formula	system	method	remark	Eth (thermochemical, 0 K) [eV]
MoF4Cl⁺ formation from gas-phase MoF5Cl (e⁻ + MoF5Cl → MoF4Cl⁺ + F + 2e⁻)	-	PBE0-D3(BJ)//ωB97X-D3(BJ)	not checked against measurements	13.06
gas-phase ion-pair formation e⁻ + AsH2(SMe) → AsH(SMe)⁺ + H⁻ + e⁻	-	B2GP-PLYP-D3(BJ)//ωB97X-D3(BJ)	not checked against measurements	9.78
gas-phase dissociative electron attachment e⁻ + InMeBr2 → InBr2⁻ + CH3	-	ωB97M-V//ωB97X-D3(BJ)	not checked against measurements	-0.67
gas-phase dissociative electron attachment e⁻ + PhEt → CH2Ph + CH3⁻	parent molecule: ethylbenzene	PBE0-D3(BJ)//ωB97X-D3(BJ)	not checked against measurements	3.27
the gas-phase dissociative ionization e⁻ + GaH → Ga + H⁺ + 2 e⁻	-	r2SCAN-D4//ωB97X-D3(BJ)	not checked against measurements	16.34
gas-phase dissociative ionization e⁻ + Ir(CO)(PMe3) → Ir(CO) + PMe3⁺ + 2 e⁻	-	PBE0-D3(BJ)//ωB97X-D3(BJ)	not checked against measurements	10.00
Cl⁻ production by DEA to gas-phase Si(CF3)Cl3 with Si(CF3)Cl2 as the neutral fragment	-	r2SCAN-D4//ωB97X-D3(BJ)	not checked against measurements	1.04
gas-phase dissociative ionization e⁻ + Fe(allyl)2 → Fe(allyl)⁺ + allyl + 2 e⁻	-	PBE0-D3(BJ)//ωB97X-D3(BJ)	not checked against measurements; a ground state's spin is unsure	9.65
the gas-phase dissociative ionization e⁻ + Ru(OMe)2 → Ru(OMe)⁺ + OCH3 + 2 e⁻	-	ωB97M-V//ωB97X-D3(BJ)	not checked against measurements	10.61
H⁻ production by DEA to gas-phase AsH(SiH3) with As(SiH3) as the neutral fragment	-	ωB97M-V//ωB97X-D3(BJ)	not checked against measurements	2.15
dissociative attachment of a free electron to SnClBr (gas phase, products SnCl⁻ and Br)	-	ωB97M-V//ωB97X-D3(BJ)	not checked against measurements	1.97
the gas-phase dissociative ionization e⁻ + SbMe3 → SbMe2 + CH3⁺ + 2 e⁻	-	B2GP-PLYP-D3(BJ)//ωB97X-D3(BJ)	not checked against measurements	12.21
gas-phase dissociative electron attachment e⁻ + Rh(EtCp)(C2H4) → Rh(C2H4) + EtCp⁻	-	PBE0-D3(BJ)//ωB97X-D3(BJ)	not checked against measurements	1.55
the gas-phase dissociative ionization e⁻ + SeMe(NCO) → Se(NCO)⁺ + CH3 + 2 e⁻	-	PBE0-D3(BJ)//ωB97X-D3(BJ)	not checked against measurements	11.55
gas-phase dissociative ionization e⁻ + Ta(O)Me → TaMe + O⁺ + 2 e⁻	-	PBE0-D3(BJ)//ωB97X-D3(BJ)	not checked against measurements	21.81
reaction Ir(CO)(PH3)(g) + e⁻ → Ir(CO)⁻(g) + PH3⁺(g) + e⁻	-	PBE0-D3(BJ)//ωB97X-D3(BJ)	not checked against measurements; includes a large, rough spin-orbit shift	10.40